formula, case, method, remark, result
α-cristobalite SiO2(101) with 4.9 ≡Si-OH per nm² (one OH per surface Si bearing it), "etch step (*O)3SiF + CH2F2(g) → (*O)2SiF2 + *OCH2F (CH2F2 breaking the Si-O back bond), 1.63 nm² surface cell", r2SCAN+rVV10, this method missed its lab check on barriers, activation barrier (from the adsorbed state) 2.62 eV; transition-state energy (relative to the separated reactants) 2.23 eV; reverse barrier 2.05 eV
clean TiN(100), "reaction [C5H4N]* + Ru(EtCp)(dmpd) → dmpd* + [C5H4N]Ru(EtCp)* (Ru(EtCp)(dmpd) = (2,4-dimethylpentadienyl)(ethylcyclopentadienyl)ruthenium) at a full inhibitor layer of pyridine (bound by pyridine → C5H4N* + ½ H2; 4.5 per nm²), less one molecule per cell,, 1.78 nm² supercell", r2SCAN+rVV10, "not checked against measurements; a structure isn't fully relaxed; from a constrained structure, not a true saddle; its electronic state is in doubt", activation barrier (from the adsorbed state) 6.89 eV
amorphous HfO2 surface bearing 6.7 OH groups per nm², "reaction Si(nBu)(OH)3 → Si(nBu)(OH)2* + OH* (Si(nBu)(OH)3 = butyltrihydroxysilane), 1.19 nm² supercell", rev-vdW-DF2//r2SCAN+rVV10, r2SCAN+rVV10 missed its lab check on barriers; one patch of a glass that a learned potential made; other bonds change too, activation barrier (from the adsorbed state) 0.76 eV; transition-state energy (relative to the separated reactants) -0.88 eV
H-terminated AlN(0001)-(2×2) with N adatoms, "reaction Al(CH3)3(g) + H* → Al(CH3)2* + CH4(g) (exchange with a surface group; the molecule's C atom bonds to the surface group's H atom, and the rest of the molecule stays on the surface) at a surface N adatom, 1.00 nm² surface cell", rev-vdW-DF2//r2SCAN+rVV10, not checked against measurements, activation barrier (from an intermediate) 1.45 eV; transition-state energy (relative to the separated reactants) -0.08 eV; reverse barrier (from an intermediate) 2.26 eV